Calculated properties

[DFT-PBEsol] Ti5IrGa2 in I4/mmm: computed electronic band gap = 0.0 eV
[DFT-r2SCAN] Fe5Ni7 in C2/m: isotropic aggregate VP = 5.724 km s⁻¹, transverse wave speed cT in a polycrystalline solid = 2.748 km s⁻¹, Debye temperature ΘD from the average sound velocity = 412.3 K
[HISS+SOC] RbAg3Te2 (1 1 0) surface in C2/m, 13.0 Å film (remark: doubtful: it includes the strain energy of another functional's geometry): surface energy = 0.3 J/m2
[rVV10] TaPt2SSe5 in Cm: electronic density of states near the Fermi level (within about 0.2 eV) = 0.507 states/eV per atom
[optB88-vdW] Mg7Sb in P-6m2, Ag_Mg center (site 2 of 3), 1 in 42 (remark: doubtful: it includes the strain energy of another functional's geometry): substitutional energy = -0.3 eV
[DFT-HSE06] Au2AgZn (1 1 0) surface in P4/mmm, 4.2 Å film (remark: doubtful: it includes the strain energy of another functional's geometry): surface energy = 0.8 J/m2
[DFT-r2SCAN] L12 PdCu3 in Pm-3m, Nb_Cu center, 1 in 24: electronic density of states near the Fermi level (within about 0.4 eV) = 0.306 states/eV per atom
[HISS] NbVRu2 (1 1 0) surface in P4/mmm, 4.1 Å film (remark: doubtful: it includes the strain energy of another functional's geometry): surface energy = 3.1 J/m2
[DFT-PBEsol] In5P4As in I-4: compression modulus = 66 GPa
[DFT-r2SCAN] Co4Al13 in Pnnm, Hg_Al center (site 8 of 15), 1 in 78: unit cell dimension a = 12.32 Å, unit-cell edge length b = 14.34 Å, c-axis length = 8.137 Å, average distance from the dopant site to its 11 nearest neighbors = 2.708 Å, ΔV_atom/V_atom = 0.528 %
[SOGGA] ordered Cd0.75Zn0.25S0.25Te0.75 in Amm2, neutral Te_S center, 32-atom cell, from the pure elements (remark: doubtful: it includes the strain energy of another functional's geometry): defect formation energy = -0.1 eV
[r2SCAN+rVV10] Mn2FeAl in P4mm, Cr_Mn center (next to 4 Al and 8 Mn), 1 in 16 (remark: doubtful): electronic density of states near the Fermi level (within about 0.4 eV) = 0.679 states/eV per atom, spin polarization ratio near the Fermi energy = -33.59 %, net spin magnetic moment per cell = 66.72 μB, largest atomic spin magnetic moment = 3.575 μB